Crystal & Space group & System & Theory & Remark & Result \\
\hline
WNbCSi & Pmm2, no. 25 & - & GGA-PBEsol & - & D(E) averaged from about 0.2 eV below to about 0.2 eV above EF 0.457 states/eV per atom; avg. Fermi velocity vF 3.952 10⁵ m/s; GH 91.94 GPa; Young's modulus (Voigt–Reuss–Hill average) 244.5 GPa; Drude plasma energy ħω_p averaged over directions 4.374 eV; direction-averaged resistivity scaling figure of merit (ρ0λ) 13.42 10⁻¹⁶ Ω m² \\
HfVCN & P-6m2 & - & mBEEF & doubtful: the average over energy may be far from the value at the Fermi level itself, and can even change the other way & D(E) averaged from about 0.2 eV below to about 0.2 eV above EF 0.170 states/eV per atom \\
Sr₂ZnIn₃ & Cm, no. 8 & - & GGA-PBEsol & - & D(E) averaged from about 0.2 eV below to about 0.2 eV above EF 0.354 states/eV per atom; GH 28.23 GPa; Young's modulus (Voigt–Reuss–Hill average) 69.04 GPa; Drude plasma energy ħω_p averaged over directions 3.341 eV; direction-averaged resistivity scaling figure of merit (ρ0λ) 26.30 10⁻¹⁶ Ω m²; VRH Poisson's ratio 0.223 \\
2H-niobium(IV) selenide & - & +4.5% biaxial strain in the (0001) plane, other dimensions held & DFT-LDA & - & D(E) averaged from about 0.2 eV below to about 0.2 eV above EF 1.102 states/eV per atom; E_strained − E_unstrained 51.06 meV/atom; half-trace of the in-plane stress tensor (compression negative) 7.750 GPa \\
Sr2YScNi4Zn2 & C222 & on the lattice of Sr2YScPt4Zn2 & AM05 & - & D(E) averaged from about 0.2 eV below to about 0.2 eV above EF 0.631 states/eV per atom \\
B₅N₄As & Imm2, no. 44 & - & N12 & doubtful: it relaxed to a cell whose proportions differ from the given one's by over 8% & D(E) averaged from about 0.2 eV below to about 0.2 eV above EF 0.077 states/eV per atom \\
FeCo₄Pd & P2/m, no. 10 & - & N12 & - & D(E) averaged from about 0.2 eV below to about 0.2 eV above EF 1.001 states/eV per atom; spin polarization around the Fermi energy -73.64 %; maximum atom-resolved spin moment 2.610 μB \\
zeta′-Au₅Sn & - & - & mBEEF & - & D(E) averaged from about 0.2 eV below to about 0.2 eV above EF 0.269 states/eV per atom \\
Zr4NiGe & I422 & - & HSEsol & - & D(E) averaged from about 0.2 eV below to about 0.2 eV above EF 0.852 states/eV per atom \\
tetraindium triselenide & R-3m, no. 166 & - & r2SCAN meta-GGA & - & D(E) averaged from about 0.2 eV below to about 0.2 eV above EF 0.395 states/eV per atom \\
V₂NiSi & P4/mmm, no. 123 & - & rev-vdW-DF2 & - & D(E) averaged from about 0.2 eV below to about 0.2 eV above EF 0.893 states/eV per atom; avg. Fermi velocity vF 2.858 10⁵ m/s \\
ZrP2 & P6/mmm & on the lattice of ZrGa2 & GGA-PBEsol & - & D(E) averaged from about 0.2 eV below to about 0.2 eV above EF 0.536 states/eV per atom; avg. Fermi velocity vF 7.414 10⁵ m/s \\
TiVSi₂ & P2/m, no. 10 & - & r2SCAN meta-GGA & - & D(E) averaged from about 0.2 eV below to about 0.2 eV above EF 0.650 states/eV per atom; avg. Fermi velocity vF 3.710 10⁵ m/s \\
BaIn₂ & Fd-3m, no. 227 & - & LAK & - & D(E) averaged from about 0.2 eV below to about 0.2 eV above EF 0.597 states/eV per atom \\
YScAs₂ & R-3m, no. 166 & on the lattice of YScSb2 & HSE06 hybrid DFT & - & D(E) averaged from about 0.2 eV below to about 0.2 eV above EF 0.031 states/eV per atom \\
RhCu3 & Cmmm & - & r2SCAN meta-GGA & - & D(E) averaged from about 0.2 eV below to about 0.2 eV above EF 0.683 states/eV per atom; avg. Fermi velocity vF 4.052 10⁵ m/s; Drude plasma energy ħω_p averaged over directions 6.023 eV; direction-averaged resistivity scaling figure of merit (ρ0λ) 7.194 10⁻¹⁶ Ω m² \\
Ca₃Zn₂Ga & P4/mmm, no. 123 & +0.5% biaxial strain in the (100) plane & GGA-PBEsol & - & D(E) averaged from about 0.2 eV below to about 0.2 eV above EF 0.528 states/eV per atom; E_strained − E_unstrained 0.198 meV/atom; half-trace of the in-plane stress tensor (compression negative) 0.338 GPa \\
Zr₃Ag₂AuAl₃ & P-62m, no. 189 & - & GGA-PBEsol & - & D(E) averaged from about 0.2 eV below to about 0.2 eV above EF 0.615 states/eV per atom; GH 46.40 GPa; Young's modulus (Voigt–Reuss–Hill average) 124.0 GPa; C11 192.4 GPa; C12 86.16 GPa; C13 114.5 GPa \\
AlCu & P6/mmm, no. 191 & +1.2% uniaxial strain along [1-100] & GGA-PBEsol & - & D(E) averaged from about 0.2 eV below to about 0.2 eV above EF 0.307 states/eV per atom; E_strained − E_unstrained 0.744 meV/atom; σ (uniaxial, tension positive) 1.492 GPa \\
Al₂C & P-3m1, no. 164 & - & WC & - & D(E) averaged from about 0.2 eV below to about 0.2 eV above EF 0.148 states/eV per atom \\
TaTi₃CN₃ & P4mm, no. 99 & - & GGA-PBEsol & - & D(E) averaged from about 0.2 eV below to about 0.2 eV above EF 0.377 states/eV per atom; GH 201.5 GPa; Young's modulus (Voigt–Reuss–Hill average) 495.6 GPa; C11 550.2 GPa; C12 248.7 GPa; C13 113.4 GPa \\
Zr₃CuPtNiAl₃ & P-6, no. 174 & - & HSEsol+SOC & doubtful: the average over energy may be far from the value at the Fermi level itself, and can even change the other way & D(E) averaged from about 0.2 eV below to about 0.2 eV above EF 0.369 states/eV per atom \\
TaPd & P4/nmm, no. 129 & -1.6% uniaxial strain along [100] & GGA-PBEsol & - & D(E) averaged from about 0.2 eV below to about 0.2 eV above EF 0.557 states/eV per atom; avg. Fermi velocity vF 4.432 10⁵ m/s; E_strained − E_unstrained 1.558 meV/atom; σ (uniaxial, tension positive) -1.740 GPa \\
MgHfPd₂ & Fm-3m, no. 225 & +3% biaxial strain in the (111) plane & r²SCAN-L & - & D(E) averaged from about 0.2 eV below to about 0.2 eV above EF 0.585 states/eV per atom; avg. Fermi velocity vF 5.916 10⁵ m/s; E_strained − E_unstrained 18.54 meV/atom; half-trace of the in-plane stress tensor (compression negative) 5.748 GPa \\
LaIrZn & P-6m2, no. 187 & - & HSE06 hybrid DFT & - & D(E) averaged from about 0.2 eV below to about 0.2 eV above EF 0.398 states/eV per atom; avg. Fermi velocity vF 5.011 10⁵ m/s \\
Ag₃SbTe₄ & I-42m, no. 121 & - & BEEF-vdW & - & D(E) averaged from about 0.2 eV below to about 0.2 eV above EF 0.274 states/eV per atom \\
BaIrNiCu & R3m & - & r2SCAN meta-GGA & - & D(E) averaged from about 0.2 eV below to about 0.2 eV above EF 0.532 states/eV per atom; avg. Fermi velocity vF 3.059 10⁵ m/s \\
BiSbAs₂ & R3m, no. 160 & - & r²SCAN+rVV10 & - & D(E) averaged from about 0.2 eV below to about 0.2 eV above EF 0.159 states/eV per atom \\
titanium monosilicide & P4/mmm, no. 123 & on the lattice of TiAl & GGA-PBEsol & - & D(E) averaged from about 0.2 eV below to about 0.2 eV above EF 0.554 states/eV per atom; Drude plasma energy ħω_p averaged over directions 5.254 eV; in-plane Drude plasma frequency 5.250 eV; Drude plasma energy ħω_p along the c axis 5.262 eV; direction-averaged resistivity scaling figure of merit (ρ0λ) 10.44 10⁻¹⁶ Ω m²; (ρλ)_ab 10.53 10⁻¹⁶ Ω m² \\
Pd₇Ga & Fm-3m, no. 225 & on the lattice of Pd7Sn & r²SCAN+SOC & - & D(E) averaged from about 0.2 eV below to about 0.2 eV above EF 1.335 states/eV per atom \\
Nb₂TaMo & C2/m, no. 12 & on the lattice of Nb2WMo & HSE06 hybrid DFT & - & D(E) averaged from about 0.2 eV below to about 0.2 eV above EF 0.949 states/eV per atom; avg. Fermi velocity vF 6.262 10⁵ m/s \\
Mg₂Pd₂Al & Immm, no. 71 & +0.5% uniaxial strain along [001] & GGA-PBEsol & - & D(E) averaged from about 0.2 eV below to about 0.2 eV above EF 0.376 states/eV per atom; E_strained − E_unstrained 0.087 meV/atom; σ (uniaxial, tension positive) 0.412 GPa \\